Calculated properties

hexagonal Hf-Rh-In compound Hf₃Rh₂In₃ (P6̄2m), Fe replacing Rh, site fraction 1/6; HSE06 (remark: doubtful); ΔE_sub: 2.79 eV
tetragonal Mn-Fe-Co-Ni compound MnFe₂Co₂Ni₇ (P4/mmm); r²SCAN; density of states within about 0.4 eV of the Fermi energy: 0.602 states/eV per atom; spin polarisation of the electronic states near the Fermi level: -49.66 %; maximum local spin moment: 3.563 μB